DFT results

| Formula | System | Theory | Remark | E_vac − E_CBM(bulk) averaged over both faces [eV] |
|---|---|---|---|---|
| Pca2_1 ZrO₂ (010) slab in vacuum (6 cation layers) | polar axis along c, 1 O per surface replaced by 2 F each, per 27 Å² cell | HSE06 on r2SCAN+rVV10 geometries | not checked against measurements; the k-mesh can miss a band edge | 4.19 |